| crystal | space group | method | magnetic moment [μB/atom] |
|---|---|---|---|
| NaCrPo2 | P-3m1 | r2SCAN+rVV10 | 0.75 |